First-principles data

Task: estimate the HSE06 result for Ag_Cu in Ti₃Co₂Cu₃ (space group P-62m, no. 189) (on 1 of 9 sublattice sites).
Answer: density of states N(E) averaged over approximately EF ± 0.4 eV 0.374 states/eV per atom

Task: estimate the PBEsol result for Pd_Ag (next to 4 Ag and 8 Al) in Ag₃Al₅ (space group P-4m2, no. 115) (on 1 of 12 sublattice sites).
Answer: density of states N(E) averaged over approximately EF ± 0.4 eV 0.364 states/eV per atom

Q: What does HSE06 give for Ag substituting for K in KCuS (space group P63/mmc) (1 in 8)?
A: The calculated maximum bandgap in the neighbourhood of the Fermi energy is 1.010 eV and the calculated gap between the highest occupied and lowest unoccupied levels is 1.010 eV.

Task: estimate the PBEsol result for the Ca₂HgSn (110) surface (space group Fm-3m, no. 225) (10.7 Å thick film).
Answer: surface formation energy 0.68 J/m2

Task: estimate the PET-OMAD-S (machine-learned potential) result for KNaCuS₂ (space group Cmc2₁, no. 36).
Answer: ΔHf -0.73 eV atom⁻¹

Task: estimate the MS1 result for a sheet of MoTe2 (space group P63mc) (1 layer).
Answer: ionization potential 4.97 eV
As measured, MoTe2 (P63/mmc) has an ionisation energy of 4.9 eV ((0001) face, photoemission).

Q: What does PBEsol give for Ni₃CN (space group Cmcm, no. 63)?
A: The R(589 nm) is 60.89 %, the refractive index n (λ = 589 nm) is 3.184, the k (589 nm) is 3.881, the refractive index n (λ = 193 nm) is 1.678 and the k (193 nm) is 1.654.

Task: estimate the HSE06 result for Sc₄AsTe₄ (space group I4/m, no. 87).
Answer: density of states N(E) averaged over approximately EF ± 0.4 eV 0.326 states/eV per atom

Q: What does HSE06 give for the FeSi₂ (001) surface (space group P4/mmm, no. 123) (20.4 Å thick film) (remark: doubtful: it includes the strain energy of another functional's geometry)?
A: The surface formation energy is 2.36 J/m2.

Task: estimate the r2SCAN result for neutral P_Sb (next to 3 Al and 1 Ga) in GaAl₂PSb₂ (space group P3m1, no. 156) (54-atom cell, μi = μi(pure element)).
Answer: defect formation enthalpy ΔHf -0.78 eV

Task: estimate the DD-RSH-CAM+SOC result for Sc₄In₃N₇ (space group R3, no. 146).
Answer: calculated maximum bandgap in the neighbourhood of the Fermi energy 3.299 eV and calculated gap between the highest occupied and lowest unoccupied levels 3.299 eV

Q: What does r2SCAN give for neutral V_Ti in TiRuSi (space group Pnma, no. 62) (supercell of 24 atoms) (remark: doubtful: the average over energy may be far from the value at the Fermi level itself, and can even change the other way)?
A: The density of states N(E) averaged over approximately EF ± 0.4 eV is 0.564 states/eV per atom.